First-principles data

[GGA-PBEsol] clean Si(111)-2×2 with adatoms, band of the Si-H stretch of SiH bonded to four Si (one mode per cell) at the reacting site after the step SiH4(g) → SiH3* + H* (at an adatom and the nearest rest atom (bare Si and bare Si)), A_cell = 1.5 nm² (remark: the product may have lower forms): d_avg of the bonds involved in the stretching mode = 1.513 Å
[GGA-PBEsol] amorphous SiO2 surface carrying 4.1 × 10¹⁴ OH/cm², band of the C-C stretch of CH bonded to two C (mixed with the bend of CH bonded to two C; the highest in wavenumber of 4 such; 2 modes per cell) at the reacting site after the step O-H* + SiPh(OMe)3 → O-SiPh(OMe)2* + MeOH, A_cell = 1.5 nm² (remark: one small patch, and a learned potential made the glass; the product may have lower forms): d_avg of the bonds involved in the stretching mode = 1.396 Å
[rev-vdW-DF2] β-Si3N4(0001) with surface densities of 6.0 nm⁻² for NH2 and 6.0 nm⁻² for NH, band of the symmetric N-H stretch of weakly hydrogen-bonded NH2 bonded to Si (one mode per cell) at the reacting site after the step N-H* + SiH3(NiPr2) → N-SiH3* + HNiPr2, A_cell = 1.5 nm² (remark: the product may have lower forms): d_avg of the bonds involved in the stretching mode = 1.021 Å